{"formula": "BeNiSi", "sg": "F-43m, #216", "xc": "DFT-r2SCAN", "formation energy [eV per atom]": -0.24}
{"formula": "CuCsF5", "sg": "Immm, #71", "xc": "DFT-r2SCAN", "calculated least direct gap [eV]": 0.78}
{"formula": "Ni6PtSb", "sg": "P-6m2", "xc": "DFT-r2SCAN", "formation energy [eV per atom]": -0.06}
{"formula": "MnLiF3", "sg": "P6322, #182", "xc": "r2SCAN+U", "formation energy [eV per atom]": -3.02}
{"formula": "VNbF6", "sg": "R-3, #148", "xc": "r2SCAN+U+rVV10", "volume [Å³ per atom]": 13.4}
{"formula": "FeCuCs2Br6", "sg": "I4/mmm, #139", "xc": "r2SCANh", "volume [Å³ per atom]": 30.2}
{"formula": "In2Pt6W2P", "sg": "P4/mmm, #123", "xc": "DFT-r2SCAN", "largest atomic moment [μB]": 0.72, "magnetisation [T]": 0.00, "size of the spin polarisation at Fermi level [%]": 0.0, "lead of parallel spins over the best other order [meV per magnetic atom]": -3}
{"formula": "manganese selenide", "sg": "Cmcm, #63", "xc": "DFT-PBE", "magnetic moment [μB per atom]": 0.00}